crystal & symmetry & case & theory & remark & result & expt. \\
\hline
diruthenium phosphide (Ru$_{2}$P) & Fm$\bar{3}$m & (111) face, 12.7 Å film & vdW-DF & - & electronic density of states near the Fermi level (within about 0.2 eV) 1.300 states/eV per atom & - \\
CrB-type nickel monoboride & - & (001) face, 10.4 Å film & DFT (r2SCAN) & - & electronic density of states near the Fermi level (within about 0.2 eV) 0.257 states/eV per atom & - \\
tin triphosphide (SnP$_{3}$) & R$\bar{3}$m & (10$\bar{1}$1) face, 5.4 Å film & DFT (r2SCAN) & - & electronic density of states near the Fermi level (within about 0.2 eV) 0.272 states/eV per atom & - \\
IrAl$_{3}$ & Pm$\bar{3}$m & (111) face, 13.3 Å film & DFT-PBEsol & doubtful: the k-mesh, or the interpolation on it, may be too coarse & electronic density of states near the Fermi level (within about 0.2 eV) 0.299 states/eV per atom & - \\
TiRuGe & P4/nmm & (001) face, 12.1 Å film & DFT-PBE & - & electronic density of states near the Fermi level (within about 0.2 eV) 0.472 states/eV per atom & - \\
lanthanum hexaboride (LaB$_{6}$) & Pm$\bar{3}$m & (111) face, 11.9 Å film & DFT-PBEsol & - & electronic density of states near the Fermi level (within about 0.2 eV) 0.123 states/eV per atom & - \\
NiFe & P$\bar{6}$m2 & - & optB88-vdW & - & electronic density of states near the Fermi level (within about 0.2 eV) 0.931 states/eV per atom; Fermi-surface average of v$_{F}$ 3.203 10⁵ m/s; spin polarization near E$_{F}$ -41.70 %; largest local spin magnetic moment μ$_{spin}$ 2.304 μB & Fe0.5Ni0.5 (alloy, Fm-3m): ordered moment = 2.6 μB (for Fe, neutron diffraction and magnetometry) \\
titanium disilicide (TiSi$_{2}$) & - & (001) surface slab, about 8 Å thick & DFT-PBE & - & electronic density of states near the Fermi level (within about 0.2 eV) 0.747 states/eV per atom & - \\
BaRhAgAs2 & I-4m2 & (100) surface, 8.9 Å film & DFT-PBEsol & - & electronic density of states near the Fermi level (within about 0.2 eV) 0.472 states/eV per atom & - \\
TiOCl & Pmmn & sheet, 2 layers & r²SCAN+D3(BJ) & - & electronic density of states near the Fermi level (within about 0.2 eV) 0.503 states/eV per atom & - \\
palladium monosilicide (PdSi) & - & (100) surface slab, about 11 Å thick & DFT (r2SCAN) & - & electronic density of states near the Fermi level (within about 0.2 eV) 0.388 states/eV per atom & - \\
NiCu3 & R-3m & (11-20) surface, 5.0 Å film & DFT-PBEsol & - & electronic density of states near the Fermi level (within about 0.2 eV) 0.741 states/eV per atom; spin polarization near E$_{F}$ -37.86 %; largest local spin magnetic moment μ$_{spin}$ 0.426 μB & - \\
WAlAs & I4mm & - & DFT-PBEsol & - & electronic density of states near the Fermi level (within about 0.2 eV) 0.153 states/eV per atom; Fermi-surface average of v$_{F}$ 4.217 10⁵ m/s & - \\
NbWMoC3 & Amm2 & (010) surface, 4.4 Å film & DFT-PBE & - & electronic density of states near the Fermi level (within about 0.2 eV) 0.716 states/eV per atom & - \\
dihafnium silicide (Hf$_{2}$Si) & I4/mcm & (100) face, 9.7 Å film & DFT (LDA) & - & electronic density of states near the Fermi level (within about 0.2 eV) 0.703 states/eV per atom & - \\
Cu3Au-type TiZn$_{3}$ & - & - & WC & - & electronic density of states near the Fermi level (within about 0.2 eV) 0.777 states/eV per atom; Fermi-surface average of v$_{F}$ 3.577 10⁵ m/s & - \\
Pd & Fm-3m & - & DFT (LDA) & - & electronic density of states near the Fermi level (within about 0.2 eV) 2.144 states/eV per atom; Fermi-surface average of v$_{F}$ 2.971 10⁵ m/s & - \\
titanium monosilicide (TiSi) & Cmmm & (010) face, 10.3 Å film & PW91 & - & electronic density of states near the Fermi level (within about 0.2 eV) 0.709 states/eV per atom & - \\
NbSnS$_{2}$Se$_{2}$ & Pm & isolated sheet, 3 layers & r²SCAN+rVV10 & - & electronic density of states near the Fermi level (within about 0.2 eV) 0.373 states/eV per atom & - \\
Ta$_{2}$NbC$_{3}$ & P$\bar{3}$m1 & - & DFT-PBE & - & electronic density of states near the Fermi level (within about 0.2 eV) 0.316 states/eV per atom & - \\
MnCoAl$_{2}$ & P4/mmm & - & DFT (r2SCAN) & - & electronic density of states near the Fermi level (within about 0.2 eV) 0.341 states/eV per atom; Fermi-surface average of v$_{F}$ 4.904 10⁵ m/s; spin polarization near E$_{F}$ -1.78 %; largest local spin magnetic moment μ$_{spin}$ 2.626 μB & - \\
Nb$_{4}$Ta$_{2}$C$_{3}$ & C2/m & (110) face, 9.2 Å film & DFT (r2SCAN) & - & electronic density of states near the Fermi level (within about 0.2 eV) 0.528 states/eV per atom & - \\
Co2FeAl & Fm-3m & (110) surface, 6.0 Å film & WC & - & electronic density of states near the Fermi level (within about 0.2 eV) 0.808 states/eV per atom; spin polarization near E$_{F}$ -45.66 %; largest local spin magnetic moment μ$_{spin}$ 2.763 μB & - \\
NiAs-type nickel bismuthide & - & (10$\bar{1}$0) face, 14.2 Å film & DFT-PBEsol & doubtful: the k-mesh, or the interpolation on it, may be too coarse & electronic density of states near the Fermi level (within about 0.2 eV) 0.719 states/eV per atom & - \\
Co$_{3}$Pd & Imm2 & (100) face, 6.4 Å film & DFT (LDA) & - & electronic density of states near the Fermi level (within about 0.2 eV) 1.388 states/eV per atom; spin polarization near E$_{F}$ -74.87 %; largest local spin magnetic moment μ$_{spin}$ 1.978 μB & - \\
AlCu & P-6m2 & (11-20) surface, 13.8 Å film & DFT (LDA) & - & electronic density of states near the Fermi level (within about 0.2 eV) 0.247 states/eV per atom & - \\
InBi & - & (100) film, about 10 Å thick, with Sb for the outermost Bi & DFT-PBE & - & electronic density of states near the Fermi level (within about 0.2 eV) 0.348 states/eV per atom & - \\
hcp cadmium & - & (0001) face, 15.9 Å film & DFT-PBEsol & - & electronic density of states near the Fermi level (within about 0.2 eV) 0.223 states/eV per atom & - \\
VTaC$_{2}$ & P4/mmm & (110) face, 6.5 Å film & DFT-PBEsol & - & electronic density of states near the Fermi level (within about 0.2 eV) 0.646 states/eV per atom & - \\
Mg$_{3}$Au & - & (0001) surface slab, about 8 Å thick, with Al for the outermost Mg & DFT-PBE & - & electronic density of states near the Fermi level (within about 0.2 eV) 0.308 states/eV per atom & - \\
LiFeP & P4/nmm & (100) face, 3.6 Å film & rSCAN & doubtful & electronic density of states near the Fermi level (within about 0.2 eV) 0.766 states/eV per atom & - \\
hcp Li & P63/mmc & (0001) surface, 5.0 Å film & DFT (r2SCAN) & - & electronic density of states near the Fermi level (within about 0.2 eV) 0.492 states/eV per atom & - \\